pristine ruthenium (0001) substrate, surface Ru atom (bonded to 9 Ru, and to F of the adsorbate; level with the adsorbate-free surface's top heavy atom; one of 4 alike) beside intact adsorbed WF6, adsorbed at an areal density of 0.99/nm² by PBEsol ΔSCF on r2SCAN+rVV10 geometries (remark: its lab check passed, but had no case like this) → binding energy E_b of the ruthenium 3d5/2 level with respect to the Fermi energy after calibration to one experimental line 279.81 eV, Ru 3d5/2 CLS relative to the substrate component -0.18 eV
bare RuAl(110), surface Ru atom (bonded to 6 Al and 4 Ru, and to Xe of the adsorbate; level with the adsorbate-free surface's top heavy atom) beside reacted XeF2 (split into Xe (on Ru), F (on Al) and F (on Al and Ru)), coverage 1.00 per nm² by PBEsol ΔSCF on r2SCAN+rVV10 geometries (remark: its lab check passed, but had no case like this; its calibration, in a metal, may not carry over; other products may be lower) → binding energy E_b of the ruthenium 3d5/2 level with respect to the Fermi energy after calibration to one experimental line 278.62 eV